Calculated properties

According to r2SCAN, TlAgZn2S4 [I-42m] has an ionisation energy of a hydrogen-like donor of 13.9 meV, an effective donor Bohr radius aD of 43.9 angstrom and a static relative permittivity εr screening a point charge of 11.7.